| compound | space group | system | functional | ionization energy [eV] |
|---|---|---|---|---|
| orthorhombic MgHN | #40 | (110) surface, 3.5 Å slab | LAK | 4.77 |
| Pb2Ti3O8 | C2/m | (110) surface, 10.6 Å film | HISS | 6.64 |
| orthorhombic BaScAgS2Se | #63 | (110) surface, 3.8 Å slab | DFT-PBEsol | 4.52 |
| SrHN | Cmcm | (001) surface, 16.3 Å film | hybrid DFT (HSE06) | 3.24 |
| ZrOTe | P4/nmm | sheet, 1 layer | HISS+SOC | 5.67 |
| tetragonal barium lutetium oxide Ba3Lu2O6 | #139 | (101) surface, 12.6 Å slab | DFT-PBEsol | 4.09 |
| orthorhombic Mg2ZnS2Se | #36 | (110) surface, 12.0 Å slab | hybrid DFT (HSE06) | 7.04 |
| Rb2MgHF3 | - | (100)-cut slab, ~10 Å slab cut parallel to the {100} planes of the tetragonal parent structure | SOGGA | 4.53 |
| Sb6Se4Te5 | C2/m | sheet, 1 layer | PBEsol+D3(BJ) | 4.98 |
| potassium copper cobalt hydride K2CuCoH6 | - | (11-20)-cut slab, film thickness ~11 Å, plane indexed on the ordered lattice | HISS | 4.02 |
| Y2NiAs2 | P63/mmc | (11-20) surface, 8.1 Å film | hybrid DFT (HSE06) | 3.96 |
| rhombohedral potassium silver nickel bromide K2AgNiBr6 | #148 | (10-10) surface, 6.3 Å slab | DFT (LDA) | 6.11 |